PtPdNi2 (Cm, monoclinic), neutral vacancy on the platinum sublattice, 36-atom cell, chemical potentials of the pure elements; r²SCAN+rVV10 (remark: doubtful: it includes the strain energy of another functional's geometry); defect formation enthalpy ΔHf: 1.86 eV
ordered Sn0.5Ge0.5 (Cm, monoclinic), neutral vacancy on the tin sublattice (next to 3 Ge and 1 Sn), germanium-rich, 36 atoms/cell; r²SCAN (remark: doubtful: a label or description may not fit the structure that was computed); defect formation enthalpy ΔHf: 2.06 eV
CrMoCN (P-3m1, trigonal), neutral nitrogen self-interstitial, 32-atom cell, chemical potentials of the pure elements; LAK (remark: doubtful: it includes the strain energy of another functional's geometry); defect formation enthalpy ΔHf: 4.15 eV
NiAgAl2 (P4/mmm, tetragonal), neutral antisite nickel on the aluminum sublattice, 32-atom cell, chemical potentials of the pure elements; SOGGA; defect formation enthalpy ΔHf: 0.34 eV
Cs2MgFeC6N6 (Fm-3m), neutral C vacancy, 32-atom cell, from the pure elements; r²SCAN (remark: doubtful: it includes the strain energy of another functional's geometry); defect formation enthalpy ΔHf: 3.26 eV
In2Ga2AlN5 (Cm), neutral N interstitial, 30-atom cell, from the pure elements; PBEsol; defect formation enthalpy ΔHf: 3.64 eV
ordered Sn0.375Si0.625 (P-4m2, tetragonal), neutral vacancy on the silicon sublattice (next to 2 Si and 2 Sn), tin-rich, 32 atoms/cell; LDA (remark: doubtful: it includes the strain energy of another functional's geometry); defect formation enthalpy ΔHf: 2.45 eV
Zr2RuGe2 (P4/mbm), neutral H interstitial, 30-atom cell, from the pure elements; r²SCAN; defect formation enthalpy ΔHf: -0.72 eV